Calculated properties

Formula & Space group & Theory & Remark & Alloy formation enthalpy from the Fm$\bar{3}$m parent compounds Cs$_2$AgTlF$_6$ and Cs$_2$AgTlCl$_6$ [meV per atom] \\
\hline
TlAgCs₂Cl₄F₂ & I4/mmm & DFT-PBEsol & doubtful: the cell and its end members may not have kept one structure & 21.95 \\
TlAgCs₂Cl₅F & I4mm & DFT-r2SCAN & doubtful: the cell and its end members may not have kept one structure & 17.67 \\
TlAgCs₂Cl₂F₄ & I4/mmm & DFT-HSE06 & doubtful: it includes the strain energy of another functional's geometry & 37.61 \\